DFT results

crystal & space group & theory & calculated bandgap difference (lowest direct − fundamental, DD-RSH-CAM) [eV] \\
\hline
Hg$_2$GeSe$_4$ & Pc & DD-RSH-CAM with spin-orbit coupling & 0.00 \\
Y$_2$NF$_3$ & P$\bar{4}$m2 & DD-RSH-CAM with spin-orbit coupling & 0.82 \\
CsSrH$_3$ & Pm$\bar{3}$m & DD-RSH-CAM with spin-orbit coupling & 0.00 \\
Be2SeS & P-4m2 & DD-RSH-CAM with spin-orbit coupling & 0.18 \\
Ga$_8$Sn$_3$Te$_{17}$ & P4 & DD-RSH-CAM with spin-orbit coupling & 0.00 \\
ZnAl$_3$ZrN$_5$ & P6$_3$mc & DD-RSH-CAM with spin-orbit coupling & 0.71 \\
K$_6$MgCl$_8$ & Cmce & DD-RSH-CAM & 0.00 \\
HgV2O6 & Pbca & DD-RSH-CAM with spin-orbit coupling & 0.01 \\
K$_2$LiSi$_4$As$_5$Te$_2$ & Cmc2$_1$ & DD-RSH-CAM with spin-orbit coupling & 0.42 \\
Sr$_2$PaP$_3$ & C2/m & DD-RSH-CAM with spin-orbit coupling & 0.06 \\
gamma-SeO2 & Pmc21 & DD-RSH-CAM with spin-orbit coupling & 0.11 \\
Ca$_2$PbS$_3$ & P$\bar{3}$m1 & DD-RSH-CAM with spin-orbit coupling & 0.00 \\